Simulation summary

Q: What does DFT (PBE) give for Au3CuSn4(100) (C2/m) (5.5 Å thick film)?
A: The avg. NN distance rNN is 2.703 Å, the separation of the film's two opposite outermost atomic planes is 5.208 Å and the smallest interatomic separation is 2.606 Å.

Task: estimate the DFT (PBEsol) result for a neutral carbon monovacancy (site 2 of 4) in NbSi3C4 (R3m) (32-atom supercell, referenced to the pure elements).
Answer: ΔEf 0.76 eV